Calculated properties

When the (331) surface of Ba6Sr2Ni (space group Fm-3m) is calculated with r2SCAN, the E_surf is 0.3 J m-2.

We ran r2SCAN on the (112) surface of YCu4Zn2 (space group I4/mmm) and found that its E_surf is 1.4 J m-2.

We ran r2SCAN on the (001) surface of Ga2GeO5 (space group I41/amd) (remark: may be polar) and found that its E_surf is 2.5 J m-2.

We ran r2SCAN on MgAuGa(10-11) (space group #189) and found that its E_surf is 0.8 J m-2.